DFT results

Crystal; Symmetry; Method; Average electron effective mass [mₑ]
lanthanum iron oxide (LaFeO3); P4mm, #99; r2SCAN+U; 5.80
gold iridium sulfide (AuIrS2); P6_3/mmc, #194; r²SCAN; 0.42
zinc manganese oxide (Zn3Mn6O16); P2_1, #4; r2SCAN+U; 19.00
Br2Cl2PdRb2; Cmmm, #65; r2SCAN+rVV10; 0.96